| Formula | Symmetry | Case | Functional | Remark | Result |
|---|---|---|---|---|---|
| GaAs | F-43m | substitutional Si on the Ga site at the As-core undissociated 60° dislocation, Burgers vector 1/2⟨110⟩, line along ⟨110⟩, glide plane (111), core structure: glide set, with a 5/7 ring and a single period, one defect per 16.0 Å of line | dielectric-dependent r2SCAN hybrid on r2SCAN geometries | the same calculation in r2SCAN missed its lab check in Si; includes the potential of a charged line, which depends on the cell | binding energy to the dislocation (positive if they attract, charge +1) 0.54 eV |
| SiC | F-43m | Na_i at the core of the undissociated screw dislocation, Burgers vector 1/2⟨110⟩, line along ⟨110⟩, core structure: glide set, reconstructed with a double period, one defect per 12.3 Å of line | HSE06 on r2SCAN geometries | the same calculation in r2SCAN missed its lab check in Si | binding energy to the dislocation (positive if they attract, Fermi level 0.49 eV above the valence band) 4.16 eV; binding energy to the dislocation (positive if they attract, Fermi level 2.23 eV above the valence band) 4.58 eV |